Computed values

Crystal, System, Theory, Remark, Result
a free-standing (011) film of 8 cation layers cut from polar orthorhombic (Pca21) Hf0.5Zr0.5O2, "polar axis c, Hf and Zr in alternate planes, with 4 H2O taken up on each face and 1 × (H⁺ taken off on the positive face and H⁺ added on the negative face) per 37 Å² cell", r2SCAN+rVV10, not checked against measurements; some molecules are loosely bound and turn easily; sensitive to the arrangement of H; the k-mesh can miss a band edge, "EA (bulk band edge, positive polar face) 1.97 eV; electron affinity (EA) based on the bulk conduction band edge, on the face with negative polarisation charge 1.79 eV"
free-standing (111)-cut slab of Pbca TiO2 (brookite) containing 4 layers of metal atoms, "indexed with a = 9.2 Å, b = 5.4 Å, c = 5.1 Å, coverage of 4 HF per 74 Å² on each surface", r2SCAN+rVV10, not checked against measurements; sensitive to the arrangement of H; the k-mesh can miss a band edge, E_vac − E_CBM(bulk) averaged over both faces 5.37 eV
"free-standing HfO2 slab (parent phase: tetragonal P42/nmc, orientation: (110), cation layers: 8)", "bare slab, lateral cell dimensions optimized, areas based on the original cut, indices in the 3.6 × 3.6 × 5.2 Å basis", r2SCAN+rVV10, not checked against measurements; the k-mesh can miss a band edge, "electron affinity (EA) from the bulk conduction band minimum, higher-vacuum-level face 3.24 eV; bulk-based EA of the surface with the lower E_vac 3.15 eV"
isolated slab with 5 metal-atom layers built from bulk P21/c ZrO2 in the (111) orientation, "HCl adsorbed on both faces, 3 per 49 Å² on each", one-shot HSE06 on r2SCAN+rVV10 orbitals and geometries, not checked against measurements; sensitive to the arrangement of H; the k-mesh can miss a band edge, E_vac − E_CBM(bulk) averaged over both faces 4.48 eV
4-cation-layer (0001) free-standing slab of La2O3 in the hexagonal P-3m1 phase, "2×2, 1 × (3 O → 2 N) exchanges per face per 53 Å² cell, cell for indices 3.9 × 3.9 × 6.1 Å", one-shot HSE06 on r2SCAN+rVV10 orbitals and geometries, not checked against measurements; the k-mesh can miss a band edge, E_vac − E_CBM(bulk) averaged over both faces 0.60 eV